DFT results

[PBEsol] zirconium silicon selenide (ZrSiSe) (P4/nmm): magnetization M = 0.00 μ_B/atom